DFT results

When Y substituting for Hf paired with an O vacancy at the 180° domain wall on (100) in polar orthorhombic (Pca2₁) HfO2 (same sign of tetragonal distortion in both domains, no polar-layer offset, defect of charge +1 at fractional coordinates (0.5, 0, 0.5) and (0.25, -0.25, 0.25) of the paraelectric parent, 3-coordinated oxygen site, wall area 51 Å² per defect) is calculated with r²SCAN on r²SCAN+rVV10 geometries (remark: not checked against measurements; the wall slides freely from some places; the fixed cell favours places midway through a step; uncorrected for its images' field, which can attract the wall), the binding energy to the wall (positive if they attract) is 0.484 eV.

We ran HSE06 on r²SCAN+rVV10 geometries on V in place of Nb at the 180° domain wall on (11-20) in R3c LiNbO3 (the Y wall, charge 0, defect at (0, 0, 0) of the non-polar parent's rhombohedral cell, one defect per 82 Å² of wall) (remark: not checked against measurements) and found that its binding energy to the wall (positive if they attract) is -0.022 eV and its size of its energy difference between the two domains is 0.002 eV.

When tungsten substituted on the hafnium site at the 180° domain wall on (010) in ferroelectric Pca2_1 HfO2 (locally Pbca wall with tetragonal-mode reversal but no polar-layer shift, one q = +2 defect per 53 Å² of wall, located at (0, 0, 0) in the non-polar parent cell) is calculated with r²SCAN+rVV10 (remark: not checked against measurements; uncorrected for its images' field, which can attract the wall), the binding energy to the wall (positive if they attract) is -0.009 eV and the size of its energy difference between the two domains is 0.000 eV.

We ran PBEsol on r²SCAN+rVV10 geometries on Yb on the Al site at the 180° domain boundary on the (10-10) plane in wurtzite AlN (zigzag-type IDB*, defect charge state 0, defect coverage of one per 93 Å² of wall) (remark: not checked against measurements) and found that its binding energy to the wall (positive if they attract) is 0.050 eV and its size of its energy difference between the two domains is 0.000 eV.

When lanthanum substituted on the hafnium site at the 180° domain wall on (100) in ferroelectric Pca2_1 HfO2 (with the tetragonal pattern reversed and the polar layers in register, charge -1, defect at (0, 0, 0) of the non-polar parent's cell, one defect per 51 Å² of wall) is calculated with PBEsol on r²SCAN+rVV10 geometries (remark: not checked against measurements; uncorrected for its images' field, which can attract the wall), the binding energy to the wall (positive if they attract) is 0.390 eV and the size of its energy difference between the two domains is 0.003 eV.

We ran LDA on r²SCAN+rVV10 geometries on a vacancy of O at the 180° domain wall on (010) in polar orthorhombic (Pca21) Hf0.5Zr0.5O2 (with the tetragonal pattern reversed and the polar layers in register, which is locally Pbca, cations ordered in planes that alternate along c, at +1% biaxial strain across the polar axis, charge 0, defect at (0.25, 0.25, 0.25) of the non-polar parent's cell, 4-fold O site, one defect per 53 Å² of wall) (remark: not checked against measurements) and found that its binding energy to the wall (positive if they attract) is 0.011 eV and its size of its energy difference between the two domains is 0.027 eV.

When Mg on the Al site at the 180° domain boundary on the (10-10) plane in wurtzite AlN (zigzag IDB*, +4% biaxial strain perpendicular to c, q = -1, 94 Å² of wall per defect) is calculated with LDA on r²SCAN+rVV10 geometries (remark: not checked against measurements; uncorrected for its images' field, which can attract the wall), the binding energy to the wall (positive if they attract) is 0.141 eV and the size of its energy difference between the two domains is 0.000 eV.

We ran PBEsol on r²SCAN+rVV10 geometries on the V_Ga–O_N complex at the 180° (21-30) domain wall in wurtzite GaN (IDB*-type boundary kinked every 2½ cells, advancing by displacement of its kinks, defect in the -2 charge state occupying (0.333, 0.667, 0) and (-0.333, 0.333, 0) of the non-polar parent structure's cell, 87 Å² of wall per defect) (remark: not checked against measurements; uncorrected for its images' field, which can attract the wall) and found that its binding energy to the wall (positive if they attract) is 0.579 eV and its size of its energy difference between the two domains is 0.000 eV.

We ran r²SCAN+rVV10 on Gd substituting for Hf paired with an O vacancy at the 180° domain wall on (010) in polar orthorhombic (Pca2₁) HfO2 (opposite sign of tetragonal distortion in the two domains, no polar-layer offset, local Pbca structure, defect of charge +1 at fractional coordinates (0, 0, 0) and (0.25, -0.25, -0.25) of the paraelectric parent, 3-coordinated oxygen site, wall area 53 Å² per defect) (remark: not checked against measurements; the defect partly reverses its neighbours; the defect changes its form as the wall passes; a layer can be half reversed, so the wall's places are only nominal; the defect's form is only metastable; uncorrected for its images' field, which can attract the wall) and found that its binding energy to the wall (positive if they attract) is -0.059 eV.

When As on the N site at the 180° domain boundary on the (10-10) plane in wurtzite AlN (zigzag-type IDB*, defect charge state 0, defect coverage of one per 93 Å² of wall) is calculated with LDA on r²SCAN+rVV10 geometries (remark: not checked against measurements), the binding energy to the wall (positive if they attract) is 0.034 eV and the size of its energy difference between the two domains is 0.000 eV.

We ran HSE06 on r²SCAN+rVV10 geometries on nitrogen substituted on the oxygen site at the 180° domain wall on (100) in ferroelectric Pca2_1 Hf0.5Zr0.5O2 (tetragonal pattern preserved, polar layers aligned, layered cation ordering along c, charge state -1, defect at (0.25, 0.25, 0.25) in the nonpolar parent cell, 4-fold coordinated O site, one defect per 51 Å² of wall area) (remark: not checked against measurements; the fixed cell favours places midway through a step; uncorrected for its images' field, which can attract the wall) and found that its binding energy to the wall (positive if they attract) is -0.018 eV.

We ran r²SCAN+rVV10 on Ta in place of Zr at the 180° domain wall on (010) in polar orthorhombic (Pca21) ZrO2 (with the tetragonal pattern reversed and the polar layers in register, which is locally Pbca, charge +1, defect at (0, 0, 0) of the non-polar parent's cell, one defect per 54 Å² of wall) (remark: not checked against measurements; uncorrected for its images' field, which can attract the wall) and found that its binding energy to the wall (positive if they attract) is -0.005 eV and its size of its energy difference between the two domains is 0.001 eV.

When Al in place of Ga at the 180° domain wall on (10-10) in wurtzite GaN (the zigzag inversion boundary IDB*, charge 0, one defect per 99 Å² of wall) is calculated with r²SCAN+rVV10 (remark: not checked against measurements), the binding energy to the wall (positive if they attract) is 0.059 eV and the size of its energy difference between the two domains is 0.000 eV.

When Ga on the Zn site at the 180° domain boundary on the (11-20) plane in wurtzite ZnO (inversion boundary with armchair structure, defects carrying charge +1, one in each 116 Å² of the wall plane) is calculated with PBEsol on r²SCAN+rVV10 geometries (remark: not checked against measurements; uncorrected for its images' field, which can attract the wall), the binding energy to the wall (positive if they attract) is 0.031 eV and the size of its energy difference between the two domains is 0.003 eV.

We ran HSE06 on r²SCAN+rVV10 geometries on Ta in place of Hf paired with N in place of O at the 180° domain wall on (010) in polar orthorhombic (Pca21) Hf0.5Zr0.5O2 (tetragonal pattern preserved, polar layers aligned, layered cation ordering along c, charge state 0, defect at (0, 0, 0) and (0.25, -0.25, 0.25) in the nonpolar parent cell, 3-fold coordinated O site, one defect per 53 Å² of wall area) (remark: not checked against measurements; the wall slides freely from some places) and found that its binding energy to the wall (positive if they attract) is 0.133 eV.

We ran HSE06 on r²SCAN+rVV10 geometries on a vacancy of oxygen at the 180-degree domain wall on (110) in polar orthorhombic (Pca21) HfO2 (with the tetragonal pattern reversed and the polar layers in register, charge 0, defect at (0.25, 0.75, 0.25) of the non-polar parent's cell, 3-fold O site, one defect per 73 Å² of wall) (remark: not checked against measurements) and found that its binding energy to the wall (positive if they attract) is 0.321 eV and its size of its energy difference between the two domains is 0.003 eV.

We ran PBEsol on r²SCAN+rVV10 geometries on Al on the Zn site at the 180° domain boundary on the (10-10) plane in wurtzite ZnO (zigzag-type IDB*, defect charge state +1, defect coverage of one per 201 Å² of wall) (remark: not checked against measurements; uncorrected for its images' field, which can attract the wall) and found that its binding energy to the wall (positive if they attract) is 0.113 eV and its size of its energy difference between the two domains is 0.003 eV.

We ran r²SCAN+rVV10 on cerium substituted on the hafnium site at the 180° domain wall on (100) in ferroelectric Pca2_1 Hf0.5Zr0.5O2 (with the tetragonal pattern reversed and the polar layers in register, cations ordered in planes that alternate along c, charge 0, defect at (0, 0, 0) of the non-polar parent's cell, one defect per 51 Å² of wall) (remark: not checked against measurements; the wall slides freely from some places) and found that its binding energy to the wall (positive if they attract) is 0.254 eV.

When tantalum substituted on the hafnium site at the 180° domain wall on (100) in ferroelectric Pca2_1 HfO2 (tetragonal order retained and polar layers in registry across the DW, defect charge +1, site (0, 0, 0) of the nonpolar reference cell, 1 defect/51 Å² of DW) is calculated with HSE06 on r²SCAN+rVV10 geometries (remark: not checked against measurements; the fixed cell favours places midway through a step; uncorrected for its images' field, which can attract the wall), the binding energy to the wall (positive if they attract) is 0.069 eV.

When Nd on the Al site at the 180° domain boundary on the (11-20) plane in wurtzite AlN (inversion boundary with armchair structure, defects carrying charge 0, one in each 107 Å² of the wall plane) is calculated with LDA on r²SCAN+rVV10 geometries (remark: not checked against measurements), the binding energy to the wall (positive if they attract) is 0.037 eV and the size of its energy difference between the two domains is 0.000 eV.

We ran LDA on r²SCAN+rVV10 geometries on a head-to-tail 90° (101) domain wall in tetragonal PbTiO3 containing a substitutional Mn_Ti defect (0 charge state, defect on the (0.5, 0.5, 0.5) site of the nonpolar parent phase's unit cell, one defect for every 89 Å² of wall) (remark: not checked against measurements) and found that its binding energy to the wall (positive if they attract) is 0.077 eV and its size of its energy difference between the two domains is 0.006 eV.

We ran r²SCAN on r²SCAN+rVV10 geometries on Hf on the Al site at the 180° domain boundary on the (10-10) plane in wurtzite AlN (zigzag IDB*, +4% biaxial strain perpendicular to c, q = +1, 94 Å² of wall per defect) (remark: not checked against measurements; uncorrected for its images' field, which can attract the wall) and found that its binding energy to the wall (positive if they attract) is 0.109 eV and its size of its energy difference between the two domains is 0.000 eV.

When erbium substituted on the hafnium site at the 180° domain wall on (010) in ferroelectric Pca2_1 Hf0.5Zr0.5O2 (Pbca-like DW, reversed tetragonal mode, in-register polar layers, c-layered cations, q = -1, defect at nonpolar parent position (0, 0, 0), ADW = 53 Å² per defect) is calculated with r²SCAN+rVV10 (remark: not checked against measurements; uncorrected for its images' field, which can attract the wall), the binding energy to the wall (positive if they attract) is 0.042 eV and the size of its energy difference between the two domains is 0.000 eV.

When scandium replacing aluminum paired with a vacancy of nitrogen at the 180-degree domain wall on (10-10) in wurtzite AlN (IDB* (zigzag) domain wall, defect charge +1, positions (0.333, 0.667, 0) and (-0.333, 0.333, 0) in units of the non-polar parent lattice vectors, 185 Å² of wall per defect) is calculated with LDA on r²SCAN+rVV10 geometries (remark: not checked against measurements; uncorrected for its images' field, which can attract the wall), the binding energy to the wall (positive if they attract) is 0.341 eV and the size of its energy difference between the two domains is 0.000 eV.

We ran PBEsol on r²SCAN+rVV10 geometries on Al substituting for Zr paired with an O vacancy at the 180° domain wall on (100) in polar orthorhombic (Pca2₁) ZrO2 (with the tetragonal pattern reversed and the polar layers in register, charge +1, defect at (0, 0, 0) and (-0.25, -0.25, 0.25) of the non-polar parent's cell, 3-fold O site, one defect per 51 Å² of wall) (remark: not checked against measurements; the wall slides freely from some places; uncorrected for its images' field, which can attract the wall) and found that its binding energy to the wall (positive if they attract) is 0.635 eV.

We ran PBEsol on r²SCAN+rVV10 geometries on Lu on the Al site at the 180° domain boundary on the (10-10) plane in wurtzite AlN (zigzag-type IDB*, defect charge state 0, defect coverage of one per 93 Å² of wall) (remark: not checked against measurements) and found that its binding energy to the wall (positive if they attract) is 0.039 eV and its size of its energy difference between the two domains is 0.000 eV.

We ran r²SCAN+rVV10 on zirconium substituted on the hafnium site at the 180° domain wall on (010) in ferroelectric Pca2_1 HfO2 (tetragonal order retained and polar layers in registry across the DW, defect charge 0, site (0, 0, 0) of the nonpolar reference cell, 1 defect/53 Å² of DW) (remark: not checked against measurements) and found that its binding energy to the wall (positive if they attract) is 0.029 eV and its size of its energy difference between the two domains is 0.001 eV.

When Y substituting for Zr paired with an O vacancy at the 180° domain wall on (010) in polar orthorhombic (Pca2₁) ZrO2 (opposite sign of tetragonal distortion in the two domains, no polar-layer offset, local Pbca structure, defect of charge +1 at fractional coordinates (0, 0, 0) and (0.25, -0.25, 0.25) of the paraelectric parent, 3-coordinated oxygen site, wall area 54 Å² per defect) is calculated with r²SCAN on r²SCAN+rVV10 geometries (remark: not checked against measurements; the defect's form is only metastable; uncorrected for its images' field, which can attract the wall), the binding energy to the wall (positive if they attract) is 0.024 eV and the size of its energy difference between the two domains is 0.000 eV.

When silicon substituted on the hafnium site at the 180° domain wall on (100) in ferroelectric Pca2_1 HfO2 (tetragonal order retained and polar layers in registry across the DW, defect charge 0, site (0.5, 0, 0.5) of the nonpolar reference cell, 1 defect/51 Å² of DW) is calculated with HSE06 on r²SCAN+rVV10 geometries (remark: not checked against measurements; the wall slides freely from some places; the fixed cell favours places midway through a step), the binding energy to the wall (positive if they attract) is 1.208 eV.

We ran HSE06 on r²SCAN+rVV10 geometries on Hi• bound to lattice nitrogen at the (21-30) 180° domain boundary of wurtzite AlN (IDB* inversion domain boundary, kinks every 2½ unit cells, wall step by motion of these kinks, defect charge +1, 1 defect per 82 Å² of wall) (remark: not checked against measurements; the defect partly reverses its neighbours; uncorrected for its images' field, which can attract the wall) and found that its binding energy to the wall (positive if they attract) is 0.537 eV and its size of its energy difference between the two domains is 0.000 eV.

When the magnesium–hafnium pair on the gallium sublattice at the 180-degree (10-10) domain wall in wurtzite-type GaN (IDB* (zigzag) domain wall, defect charge 0, positions (0.333, 0.667, 0) and (-0.667, -0.333, 0) in units of the non-polar parent lattice vectors, 99 Å² of wall per defect) is calculated with LDA on r²SCAN+rVV10 geometries (remark: not checked against measurements), the binding energy to the wall (positive if they attract) is 0.164 eV and the size of its energy difference between the two domains is 0.000 eV.

We ran r²SCAN+rVV10 on yttrium substituted on the hafnium site at the 180° domain wall on (010) in ferroelectric Pca2_1 Hf0.5Zr0.5O2 (with the tetragonal pattern kept and the polar layers in register, cations ordered in planes that alternate along c, at -2% biaxial strain across the polar axis, charge -1, defect at (0, 0, 0) of the non-polar parent's cell, one defect per 53 Å² of wall) (remark: not checked against measurements; the periodic cell distorts the wall's potential step; a lower state, in which the wall leaves or distant rows reverse, isn't counted; uncorrected for its images' field, which can attract the wall) and found that its binding energy to the wall (positive if they attract) is 0.349 eV.